DFT results

At the harmonic transition-state theory on rev-vdW-DF2 level, HCHO(ads) → HCO(ads) + H(ads) on HfSi(210) (Si termination, b < c < a setting) (remark: this method missed its lab check on barriers) shows a log10 k_fwd (s⁻¹) at 200 °C of 6.5, a log10 k_fwd (s⁻¹) at 300 °C of 7.7, a log10 k_fwd (s⁻¹) at 400 °C of 8.6, a 300 °C reverse rate constant per site at unit coverages, log10(k/s⁻¹) of 8.4 and a log10 of the reactive sticking coefficient at 300 °C of 0.0.